Within HSE06, Ge substituting for As (8-fold site) in Ca6As3O2 in Fmmm (1 in 9) (remark: doubtful: it includes the strain energy of another functional's geometry) is found to have a substitution energy of 2.4 eV. A Sb dopant on a Te site (site 2 of 4) in ordered Hf0.75Zr0.25SeTe in P3m1, trigonal (sublattice concentration 1/12) was studied in rev-vdW-DF2, where its mean density of states in a window of roughly ±0.4 eV centred on E_F equals 0.297 states/eV per atom. Within HSE06, a neutral vacant Ni site (next to 6 Cu, 2 Ni and 4 Sn) in Ni3Cu3Sn2 in Pmmm, orthorhombic (32 atoms per supercell) is found to have a mean density of states in a window of roughly ±0.4 eV centred on E_F of 0.337 states/eV per atom. the Cs2PoAt6(111) surface in Fm-3m, cubic (t_film = 13.8 Å) was studied in TASK, where its theoretical lowest direct band-gap energy E_dir equals 2.012 eV. Within HSE03, a neutral vacant Ir site (site 3 of 3) in La2Ir4GaAs3 in P-4m2, tetragonal (30 atoms per supercell) is found to have a mean density of states in a window of roughly ±0.4 eV centred on E_F of 0.410 states/eV per atom. Heusler ZrPd2Sn was studied in HSE06, where its mean density of states in a window of roughly ±0.4 eV centred on E_F equals 0.318 states/eV per atom. Within r2SCAN+D4, a neutral N self-interstitial in KH2N in P2_12_12, orthorhombic (pure-element reservoirs, 32-atom supercell) (remark: doubtful: it includes the strain energy of another functional's geometry) is found to have a formation enthalpy of 1.4 eV. Within PBEsol, the (100) surface of Pd2GeSi in P21 (14.8 Å film) is found to have a work function Φ of 4.6 eV.